Simulation summary

| Compound | Symmetry | Case | Functional | Volume [A^3/atom] |
|---|---|---|---|---|
| CuPtLa2 | Amm2 | -1.2% (100) biaxial strain | MACE-MPA-0 (machine-learned potential) | 25.2 |